Calculated properties

Compound & Case & Theory & Remark & Initial-state O 1s binding-energy shift (relative to its element's mean in the defect-free film) [eV] & Initial-state O 1s binding-energy shift (relative to the same atom without the defect) [eV] \\
\hline
InGaZnO$_4$ in the amorphous state & O atom (bonded to 1 In, 1 Ga and 1 Zn; to 1 In, 1 Ga and 2 Zn without the defect; 3.15 Å from the defect) at interstitial H (charge -1; as a hydroxyl; nearest metals Zn at 2.4 Å, Zn at 2.4 Å, Zn at 2.4 Å, Zn at 2.9 Å and Zn at 3.0 Å) & r2SCAN & not checked against measurements; a learned potential made the glass; metals trap two of the electrons, and in HSE06 such forms are almost never as stable as charge +1; includes a lasting rearrangement of the glass; without the cell's charged background, about 0.2 eV higher per unit of positive charge; with the core hole its sign may differ & -0.14 & -0.34 \\
amorphous InGaZnO_x (In/Ga/Zn molar ratio 2/2/1) & O atom (bonded to 2 In and 1 Ga; 1.49 Å from the defect) at interstitial H (charge -1; as a hydroxyl; nearest metals In at 2.5 Å, In at 2.7 Å, Ga at 2.8 Å, In at 2.8 Å and In at 2.9 Å) & r2SCAN & not checked against measurements; a learned potential made the glass; metals trap two of the electrons, and in HSE06 such forms are almost never as stable as charge +1; without the cell's charged background, about 0.2 eV higher per unit of positive charge; with the core hole its sign may differ & 0.03 & -0.37 \\
amorphous In-Ga-Zn oxide (In:Ga:Zn = 1:1:2) & O atom (bonded to 2 In and 1 Zn; to 2 In, 1 Ga and 1 Zn without the defect; 3.82 Å from the defect) at interstitial H (charge -1; as H on metal; nearest metals Zn at 1.5 Å, In at 2.0 Å, In at 3.3 Å, Zn at 3.6 Å and In at 3.7 Å) & r2SCAN & not checked against measurements; a learned potential made the glass; usually not the lowest form at this charge; includes a lasting rearrangement of the glass; without the cell's charged background, about 0.2 eV higher per unit of positive charge; with the core hole its sign may differ & -0.38 & -0.35 \\